When BaCu9Sn4 (I4/mcm) is calculated with DFT (r2SCAN), the formation enthalpy is -0.15 eV/atom.

In the lab, TaN (phase not stated) shows a formation enthalpy of -58.2 kcal/mol (298 K). When TaN (Fm-3m) (no spin) is calculated with DFT (r2SCAN), the formation enthalpy is -0.99 eV/atom.

We ran DFT (r2SCAN) on Au<sub>3</sub>Cs<sub>2</sub>Sn<sub>2</sub> (#166) and found that its formation enthalpy is -0.07 eV/atom.

When Nb<sub>3</sub>S<sub>3</sub>Se (#11) is calculated with DFT (r2SCAN), the formation enthalpy is -1.24 eV/atom.

We ran DFT (r2SCAN) on CGa<sub>2</sub>Zr<sub>6</sub> (#14) and found that its formation enthalpy is -0.51 eV/atom.

We ran r2SCAN+U on Cd<sub>15</sub>Cu<sub>32</sub>O<sub>64</sub>Pd (#1) and found that its formation enthalpy is -0.82 eV/atom.

When F<sub>48</sub>GaRu<sub>8</sub>Sr<sub>7</sub> (#1) is calculated with DFT (r2SCAN), the formation enthalpy is -2.77 eV/atom.

We ran r2SCAN+rVV10 on O<sub>4</sub>Sb<sub>2</sub>Sr (#12) and found that its formation enthalpy is -2.05 eV/atom.